crystal & symmetry & system & functional & remark & result \\
\hline
Ba2CuO3 & Immm & - & HSE06 & - & volume 17.0 Å³/atom \\
Ir3Ge2 & P-3m1 & - & PBEsol & - & formation energy -0.16 eV/atom \\
Mn2PtNi3 & P4/mmm & - & r2SCAN & doubtful: it includes the strain energy of another functional's geometry & formation energy -0.19 eV/atom \\
CdSiN2 & I-42d & - & TM & - & hole mass (harmonic mean over directions) 1.038 m_e \\
Sc3InSe3S3 & R3 & SL with (m, n) = (1, 1) & AM05 & doubtful: it includes the strain energy of another functional's geometry & formation energy -1.47 eV/atom \\
SnZnTeSe & P3m1 & - & vdW-DF2 & doubtful: it includes the strain energy of another functional's geometry & formation energy -0.30 eV/atom \\
KCuC2 & P4_2/mmc & - & LDA & doubtful: it relaxed to a cell whose proportions differ from the given one's by over 8% & electron effective mass 0.32 m_e \\
Hf2Ti2Te3Se3 & Pm & 1 + 1 superlattice & LDA & - & computed band gap 0.00 eV \\
ZrPdGa & P6_3/mmc & - & PBEsol & - & density of states within about 0.4 eV of the Fermi level 0.537 states/eV per atom; shear modulus (Hill average) 55.47 GPa; Young's modulus (Hill average) 147.6 GPa; elastic constant C11 272.0 GPa; elastic constant C12 111.5 GPa; elastic constant C13 102.0 GPa \\
Mg4ZnSiAl4 & Pmma & 2 + 2 superlattice & LDA & - & density of states within about 0.4 eV of the Fermi level 0.374 states/eV per atom \\
Co8NiPd & Pmmm & SL with (m, n) = (1, 1) & EAM (force field) & - & volume 11.6 Å³/atom \\
Sb3TeS & P2/m & 1 + 1 superlattice & PET-OMat-S (machine-learned potential) & - & volume 29.4 Å³/atom \\